Calculated properties

Formula	System	Method	Remark	Result
tetragonal (P42/nmc) Hf0.5Zr0.5O2 with Yb on 6.25% of the cation sites and compensating vacancies on 1.56% of the O sites	stress-free, one quasi-random Hf15Zr15Yb2O63 cell	PBEsol	the same calculation in r2SCAN+rVV10 missed its lab check	mean static dielectric constant at fixed strain 49.3; lowest eigenvalue of the clamped static dielectric tensor 21.7; intermediate principal static dielectric constant (strain-clamped) 57.7; largest principal static relative permittivity ε^S 68.6
polar Pca2₁ ZrO2 containing Ga on 6.25% of cation sites together with compensating O-site vacancies on 1.56% of O sites	(001) thin film under -3% biaxial strain, one quasirandom Zr30Ga2O63 supercell	r²SCAN+rVV10	not checked against measurements	mean static dielectric constant at fixed strain 25.8; out-of-plane static relative permittivity of the film, strain-clamped 33.6; average ion-clamped dielectric constant ε∞ 5.01; κ along the long axis a (static, fixed strain) 19.9; clamped static relative permittivity along b 23.9; εc at fixed strain (static, polar axis) 33.6
Sn-alloyed polar Pca2₁ HfO2 with Sn on 6.25% of cation sites	(001) thin film under -2% biaxial strain, one quasirandom Hf30Sn2O64 supercell	r²SCAN+rVV10	not checked against measurements	mean static dielectric constant at fixed strain 19.3; out-of-plane static relative permittivity of the film, strain-clamped 20.5; average ion-clamped dielectric constant ε∞ 4.74; κ along the long axis a (static, fixed strain) 17.2; clamped static relative permittivity along b 20.2; εc at fixed strain (static, polar axis) 20.5
rutile TiO2 with 1 Dy_Ti and 1 H_i per 8-f.u. cell	stress-free P1 phase, most stable arrangement tested, ideal rutile frame with a ≤ b, single-domain state at fixed strain and 0 K	PBEsol	the same calculation in r2SCAN+rVV10 missed its lab check; the cell is polar, so this may be a frozen ferroelectric's response; undoped rutile TiO2 comes out much too soft	directionally averaged static relative permittivity εr 68.3; static k-value in the a direction 60.6; static permittivity εb 68.1; c-axis static dielectric constant 76.1
polar o-phase of Hf0.5Zr0.5O2 (Pca2_1) with Ge substituting 6.25% of the cations and 1.56% of the O sites left vacant without charge compensation	stress-free, Hf15Zr15Ge2O63 SQS supercell, one configuration	r2SCAN	not checked against measurements	mean static dielectric constant at fixed strain 24.4; average ion-clamped dielectric constant ε∞ 4.88; κ along the long axis a (static, fixed strain) 21.3; clamped static relative permittivity along b 25.8; εc at fixed strain (static, polar axis) 25.9
monoclinic (P21/c) ZrO2 with Al on 12.5% of the cation sites, Si on 6.25% of the cation sites and compensating vacancies on 3.12% of the O sites	stress-free, one quasi-random Zr26Al4Si2O62 cell	HSE06	the monoclinic phase is strongly distorted; linear only in small fields	mean static dielectric constant at fixed strain 18.1; lowest eigenvalue of the clamped static dielectric tensor 16.0; intermediate principal static dielectric constant (strain-clamped) 18.6; largest principal static relative permittivity ε^S 19.7
monoclinic P21/c ZrO2 with 3.12% cation-site Zn doping and 1.56% of O sites vacant for charge compensation	Zr31ZnO63 SQS supercell, one configuration, matched to the polar phase's (111) plane at +2% biaxial strain, own lowest-energy orientation	r2SCAN	not checked against measurements	mean static dielectric constant at fixed strain 21.7; out-of-plane static permittivity at fixed strain, long axis about 55° and twofold axis about 55° from the film normal, with the normal inside the obtuse monoclinic angle 22.8; average ion-clamped dielectric constant ε∞ 4.96; lowest eigenvalue of the clamped static dielectric tensor 18.5; intermediate principal static dielectric constant (strain-clamped) 22.9; largest principal static relative permittivity ε^S 23.7
NaCl-type MgO with 4 Be substituted for Mg per 16 formula units	one quasi-random cell, (001) film at -2% biaxial strain, space group P1, pseudocubic axes a ≤ b, single domain at 0 K and fixed strain	PBEsol	the same calculation in r2SCAN+rVV10 missed its lab check; r2SCAN+rVV10 misses the rise in permittivity seen in real (Be,Mg)O films	directionally averaged static relative permittivity εr 10.6; out-of-plane static dielectric constant 12.7; static k-value in the a direction 9.04; static permittivity εb 9.95; c-axis static dielectric constant 12.7
perovskite LaScO3	(001) film at -1% biaxial strain, space group P21/m, pseudocubic axes a ≤ b, single domain at 0 K and fixed strain	r²SCAN+rVV10 with PBEsol's Born charges and ε∞	not checked against measurements	directionally averaged static relative permittivity εr 28.5; out-of-plane static dielectric constant 30.6; static k-value in the a direction 27.0; static permittivity εb 28.0; c-axis static dielectric constant 30.6
t-Hf0.5Zr0.5O2:Y (P42/nmc) with 12.5% Y on the cation sublattice and 3.12% charge-compensating V_O on the O sublattice	Hf14Zr14Y4O62 SQS supercell, one configuration, matched to the polar phase's (001) plane at -2% biaxial strain, own lowest-energy orientation	LDA	the same calculation in r2SCAN+rVV10 missed its lab check	mean static dielectric constant at fixed strain 29.4; static relative permittivity perpendicular to the film (constant strain, fourfold axis normal to the film) 24.3; lowest eigenvalue of the clamped static dielectric tensor 24.3; intermediate principal static dielectric constant (strain-clamped) 31.5; largest principal static relative permittivity ε^S 32.4
monoclinic P21/c ZrO2 with 3.12% cation-site Mg doping and 1.56% of O sites vacant for charge compensation	Zr31MgO63 SQS supercell, one configuration, matched to the polar phase's (001) plane at +1% biaxial strain, own lowest-energy orientation	r²SCAN+rVV10	not checked against measurements	mean static dielectric constant at fixed strain 20.0; static ε^S33 in the film frame, long axis along the normal and twofold axis in the plane 16.6; average ion-clamped dielectric constant ε∞ 4.83; lowest eigenvalue of the clamped static dielectric tensor 16.4; intermediate principal static dielectric constant (strain-clamped) 21.6; largest principal static relative permittivity ε^S 22.0
t-ZrO2:Sc (P42/nmc) with 6.25% Sc on the cation sublattice and 1.56% charge-compensating V_O on the O sublattice	stress-free, Zr30Sc2O63 SQS supercell, one configuration	HSE06	the same calculation in r2SCAN+rVV10 missed its lab check	mean static dielectric constant at fixed strain 47.6; lowest eigenvalue of the clamped static dielectric tensor 19.5; intermediate principal static dielectric constant (strain-clamped) 60.2; largest principal static relative permittivity ε^S 63.2
perovskite (BaTiO3)_8 containing 6 substitutional Sn at Ti positions	single stress-free SQS, space group P4mm, pseudocubic axes a ≤ b ≤ c, single-domain response at 0 K and constant strain	LDA	the same calculation in r2SCAN+rVV10 missed its lab check	directionally averaged static relative permittivity εr 25.0; static k-value in the a direction 26.6; static permittivity εb 26.6; c-axis static dielectric constant 21.9
perovskite-type PbTiO3	(001) film at +2% biaxial strain, space group Amm2, pseudocubic axes a ≤ b, single domain at 0 K and fixed strain	LDA	the same calculation in r2SCAN+rVV10 missed its lab check; the cell is polar, so this may be a frozen ferroelectric's response	directionally averaged static relative permittivity εr 189; out-of-plane static dielectric constant 156; static k-value in the a direction 205; static permittivity εb 206; c-axis static dielectric constant 156
germanium-doped Hf0.5Zr0.5O2, monoclinic P21/c polymorph, 3.12% cation-site doping	stress-free, Zr16Hf15GeO64 SQS supercell, one configuration	LDA	-	mean static dielectric constant at fixed strain 18.5; lowest eigenvalue of the clamped static dielectric tensor 15.3; intermediate principal static dielectric constant (strain-clamped) 19.1; largest principal static relative permittivity ε^S 21.2
Y/Ta co-substituted ZrO2 (monoclinic, P21/c) with cation fractions of 6.25% and 6.25%, respectively	Zr28Y2Ta2O64 SQS supercell, one configuration, matched to the polar phase's (001) plane at -2% biaxial strain, own lowest-energy orientation	r²SCAN+rVV10	not checked against measurements	mean static dielectric constant at fixed strain 19.1; static ε^S33 in the film frame, long axis along the normal and twofold axis in the plane 16.1; average ion-clamped dielectric constant ε∞ 4.91; lowest eigenvalue of the clamped static dielectric tensor 15.9; intermediate principal static dielectric constant (strain-clamped) 20.2; largest principal static relative permittivity ε^S 21.1
tetragonal (P42/nmc) ZrO2 with Y on 6.25% of the cation sites, Sc on 6.25% of the cation sites and compensating vacancies on 3.12% of the O sites	stress-free, one quasi-random Zr28Y2Sc2O62 cell	r²SCAN+rVV10	this method missed its lab check	mean static dielectric constant at fixed strain 33.9; lowest eigenvalue of the clamped static dielectric tensor 25.5; intermediate principal static dielectric constant (strain-clamped) 33.1; largest principal static relative permittivity ε^S 43.2
dual cation-doped m-ZrO2 (P21/c) with La on 12.5% and Ti on 6.25% of cation sites and charge-compensating vacancies on 3.12% of O sites	stress-free, Zr26La4Ti2O62 SQS supercell, one configuration	r²SCAN+rVV10	-	mean static dielectric constant at fixed strain 23.1; lowest eigenvalue of the clamped static dielectric tensor 18.7; intermediate principal static dielectric constant (strain-clamped) 24.5; largest principal static relative permittivity ε^S 26.0
polar orthorhombic (Pca21) Hf0.5Zr0.5O2 with Mg on 3.12% of the cation sites and compensating vacancies on 1.56% of the O sites	(001) film at 0% biaxial strain, one quasi-random Zr16Hf15MgO63 cell	r²SCAN+rVV10	not checked against measurements	mean static dielectric constant at fixed strain 22.8; out-of-plane static relative permittivity of the film, strain-clamped 24.5; average ion-clamped dielectric constant ε∞ 4.83; κ along the long axis a (static, fixed strain) 19.8; clamped static relative permittivity along b 24.2; εc at fixed strain (static, polar axis) 24.5
perovskite SrTiO3 with 3 Ba for Sr in 4 formula units	lowest arrangement found, (001) film clamped to the lattice of SrMoO3, space group Pm, pseudocubic axes a ≤ b, single domain at 0 K and fixed strain	r²SCAN+rVV10 with PBEsol's Born charges and ε∞	this method missed its lab check; functionals disagree over twofold along one direction; for one orientation of the dopants; the cell is polar, so this may be a frozen ferroelectric's response; omits the quantum motion that keeps real SrTiO3 non-polar	directionally averaged static relative permittivity εr 83.5; out-of-plane static dielectric constant 47.5; static k-value in the a direction 102; static permittivity εb 102; c-axis static dielectric constant 47.5
(Y, Nb)-codoped t-ZrO2 (P42/nmc) with dopants on 3.12% and 3.12% of cation sites, respectively	stress-free, Zr30YNbO64 SQS supercell, one configuration	r2SCAN	the same calculation in r2SCAN+rVV10 missed its lab check	mean static dielectric constant at fixed strain 55.6; lowest eigenvalue of the clamped static dielectric tensor 18.6; intermediate principal static dielectric constant (strain-clamped) 71.3; largest principal static relative permittivity ε^S 76.8
perovskite (SrTiO3)_4 containing 1 substitutional Ba at Sr positions	(001) film at +2% biaxial strain, space group Pm, pseudocubic axes a ≤ b, single domain at 0 K and fixed strain	LDA	the same calculation in r2SCAN+rVV10 missed its lab check; functionals give different space groups; for one orientation of the dopants; the cell is polar, so this may be a frozen ferroelectric's response; omits the quantum motion that keeps real SrTiO3 non-polar	directionally averaged static relative permittivity εr 73.2; out-of-plane static dielectric constant 89.3; static k-value in the a direction 63.0; static permittivity εb 67.4; c-axis static dielectric constant 89.3
Pca2₁ Hf0.5Zr0.5O2	(111) thin film under -1% biaxial strain, one quasirandom Hf16Zr16O64 supercell	r2SCAN	not checked against measurements	mean static dielectric constant at fixed strain 22.8; out-of-plane static relative permittivity of the film, strain-clamped 23.7; average ion-clamped dielectric constant ε∞ 4.88; κ along the long axis a (static, fixed strain) 19.9; clamped static relative permittivity along b 24.8; εc at fixed strain (static, polar axis) 23.8
monoclinic P21/c Hf0.5Zr0.5O2 with 6.25% cation-site Ga doping and 1.56% of O sites vacant for charge compensation	Hf15Zr15Ga2O63 SQS supercell, one configuration, matched to the polar phase's (111) plane at -2% biaxial strain, own lowest-energy orientation	r²SCAN+rVV10	not checked against measurements; the monoclinic phase is strongly distorted	mean static dielectric constant at fixed strain 22.5; static out-of-plane κ at fixed strain, long axis ≈55° and twofold axis ≈55° from the film normal, normal within its acute angle 20.0; average ion-clamped dielectric constant ε∞ 4.67; lowest eigenvalue of the clamped static dielectric tensor 16.2; intermediate principal static dielectric constant (strain-clamped) 22.0; largest principal static relative permittivity ε^S 29.3
rutile TiO2 with 1 Sn for Ti in 8 formula units	(001) film at -2% biaxial strain, space group C2/m, the ideal rutile cell's axes a ≤ b, single domain at 0 K and fixed strain	PBEsol	the same calculation in r2SCAN+rVV10 missed its lab check; a very soft mode makes the permittivity uncertain normal to the film; functionals disagree over twofold along one direction; functionals give different space groups; undoped rutile TiO2 comes out much too soft	directionally averaged static relative permittivity εr 357; out-of-plane static dielectric constant 390; static k-value in the a direction 341; static permittivity εb 341; c-axis static dielectric constant 390
t-HfO2:Mg (P42/nmc) with 3.12% Mg on the cation sublattice and 1.56% charge-compensating V_O on the O sublattice	Hf31MgO63 SQS supercell, one configuration, matched to the polar phase's (111) plane at 0% biaxial strain, own lowest-energy orientation	PBEsol	the same calculation in r2SCAN+rVV10 missed its lab check; the tetragonal cell is distorted, and is tetragonal only on average	mean static dielectric constant at fixed strain 32.4; zero-frequency out-of-plane permittivity, strain-clamped, with the fourfold axis roughly 55° from the film normal 33.7; lowest eigenvalue of the clamped static dielectric tensor 24.1; intermediate principal static dielectric constant (strain-clamped) 33.1; largest principal static relative permittivity ε^S 39.9
monoclinic (P21/c) Hf0.5Zr0.5O2 with Gd on 6.25% of the cation sites and compensating vacancies on 1.56% of the O sites	clamped to the polar phase's (001) plane at -1% biaxial strain, in its own lowest orientation, one quasi-random Hf15Zr15Gd2O63 cell	LDA	not checked against measurements	mean static dielectric constant at fixed strain 17.7; static ε^S33 in the film frame, long axis along the normal and twofold axis in the plane 15.2; average ion-clamped dielectric constant ε∞ 5.09; lowest eigenvalue of the clamped static dielectric tensor 15.0; intermediate principal static dielectric constant (strain-clamped) 18.5; largest principal static relative permittivity ε^S 19.5
monoclinic P21/c HfO2 with 6.25% cation-site Mg doping and 3.12% of O sites vacant for charge compensation	Hf30Mg2O62 SQS supercell, one configuration, matched to the polar phase's (111) plane at +2% biaxial strain, own lowest-energy orientation	r²SCAN+rVV10	not checked against measurements	mean static dielectric constant at fixed strain 18.2; out-of-plane static permittivity at fixed strain, long axis about 55° and twofold axis about 55° from the film normal, with the normal inside the obtuse monoclinic angle 17.9; average ion-clamped dielectric constant ε∞ 4.57; lowest eigenvalue of the clamped static dielectric tensor 15.5; intermediate principal static dielectric constant (strain-clamped) 18.4; largest principal static relative permittivity ε^S 20.6
perovskite-type BaSnO3	+1% biaxially strained (001) film, P4/mmm structure, pseudo-cubic axes a ≤ b, single-domain fixed-strain response at 0 K	r²SCAN+rVV10 with PBEsol's Born charges and ε∞	not checked against measurements	directionally averaged static relative permittivity εr 19.4; out-of-plane static dielectric constant 17.7; static k-value in the a direction 20.3; static permittivity εb 20.3; c-axis static dielectric constant 17.7
polar Pca2₁ Hf0.5Zr0.5O2 containing Y on 6.25% of cation sites together with compensating O-site vacancies on 1.56% of O sites	(111) thin film under 0% biaxial strain, one quasirandom Hf15Zr15Y2O63 supercell	PBEsol	not checked against measurements	mean static dielectric constant at fixed strain 24.2; out-of-plane static relative permittivity of the film, strain-clamped 23.9; average ion-clamped dielectric constant ε∞ 5.24; κ along the long axis a (static, fixed strain) 21.1; clamped static relative permittivity along b 26.0; εc at fixed strain (static, polar axis) 25.6
La-doped t-ZrO2 (P42/nmc) with 6.25% cation substitution, 1.56% charge-compensating and 3.12% uncompensated O vacancies per O site	stress-free, Zr30La2O61 SQS supercell, one configuration	r2SCAN	the same calculation in r2SCAN+rVV10 missed its lab check	mean static dielectric constant at fixed strain 50.5; lowest eigenvalue of the clamped static dielectric tensor 21.5; intermediate principal static dielectric constant (strain-clamped) 52.5; largest principal static relative permittivity ε^S 77.5
TiO2 in its rutile form	(111) film at -3% biaxial strain, space group Cm, the ideal rutile cell's axes a ≤ b, single domain at 0 K and fixed strain	LDA	the same calculation in r2SCAN+rVV10 missed its lab check; a very soft mode makes the permittivity uncertain normal to the film; functionals disagree over twofold along one direction; functionals disagree on how polar it is; the cell is polar, so this may be a frozen ferroelectric's response; undoped rutile TiO2 comes out much too soft	directionally averaged static relative permittivity εr 460; out-of-plane static dielectric constant 1100; static k-value in the a direction 463; static permittivity εb 463; c-axis static dielectric constant 454